Computed values

## CaPdTl2 (Cmcm)
r²SCAN results
formation energy: -0.47 eV per atom